DFT results

We ran r2SCAN+rVV10 on Al(111) on NaCl(110) (rock salt structure) (remark: this method failed a lab check: a work of adhesion's change between two substrates) and found that its work of separation (WoS) is 0.32 J/m^2, its work of adhesion (capped at twice the metal surface energy) is 0.32 J/m^2 and its equilibrium wetting angle θeq is 133 deg. In the lab, Al on NaCl shows a work of adhesion of 0.334 J/m².